PBEsol on HSE06 geometries run on α-alumina (R-3c), Hf atom occupying an Al lattice site adjacent to a Hf atom occupying an Al lattice site (Hf_{Al}–Hf_{Al}), charge -1, spin 1/2, about Ci symmetry, nucleus: Al with 6 O at 1.83 to 1.99 Å, 3.23 Å from the atom with the most spin, mean of 2 alike (remark: the isotropic part lacks core polarization) finished: isotropic hyperfine parameter a for ²⁷Al = 26.2 MHz, axial part b of the aluminum-27 hyperfine interaction (A∥ = A_iso + 2b) = 0.48 MHz
r²SCAN on HSE06 geometries run on wurtzite aluminum nitride (P6_3mc), Ge atom occupying an Al lattice site adjacent to an Al vacancy (Ge_{Al}–V_{Al}), charge -1, spin 1/2, about Cs symmetry, nucleus: Al with 4 N at 1.87 to 1.91 Å, 1.87 Å from the atom with the most spin (remark: the isotropic part lacks core polarization) finished: isotropic hyperfine parameter a for ²⁷Al = -28.0 MHz, axial part b of the aluminum-27 hyperfine interaction (A∥ = A_iso + 2b) = 0.79 MHz